DFT results

With DFT-r2SCAN, we obtain for ErPtIn(0001) surface (space group P6̄2m) (top layer Er₃Pt, then Pt₂In₃) a work function Φ of 3.1 eV. Calculations on tetragonal iron hemiboride(100) surface (space group I4/mcm) (top layer a half layer of B, then Fe) with DFT-r2SCAN yield a work function Φ of 4.7 eV. When Fe2B (I4/mcm) is measured, the work function is 3.3 eV.